skutterudite CoSb₃ / r2SCAN / heat of formation: -0.14 eV atom⁻¹; vs measured: formation enthalpy = -15 kcal/mol (298 K)
ordered W₀.₇₅Mo₀.₂₅Os (P6̄m2) / r2SCAN / heat of formation: 0.13 eV atom⁻¹